Computed values

r²SCAN on HSE06 geometries gives the N_{O}–Al_{Si} center in alpha-quartz silica [P3221, #154] (charge +1, spin 1/2, about C1 symmetry, nucleus: Si with 4 O at 1.58 to 1.73 Å, 2.84 Å from the atom with the most spin) a site spin magnetisation (Voronoi-cell integration) of 0.004 electrons.